Q: What does rVV10 give for Pd$_{4}$Se$_{2}$Te$_{5}$S (P1) (remark: doubtful: the cell and its end members may not have kept one structure)?
A: The alloy formation enthalpy from the P21 parent compounds Pd$_{2}$SeS$_{3}$ and Pd$_{2}$SeTe$_{3}$ is 14.90 meV atom⁻¹.